Computed values

At the rev-vdW-DF2 level, the band of the O-H stretch of OH bonded to Hf and Si (one mode per cell) at the reacting site after the step O-HfCl2(OH)* + H2O → O-HfCl(OH)2* + HCl (earlier: HfCl4 binds at O-H and loses Cl as HCl, then H2O replaces the grafted group's Cl with OH, releasing HCl) on α-cristobalite SiO2(101) slab bearing 4.9 single silanols (≡Si-OH) per square nanometer of surface (slab model with a cell area of 1.6 nm²) (remark: such values missed their lab check in r2SCAN+rVV10; the product may have lower forms) shows a harmonic frequency of 3595 cm-1.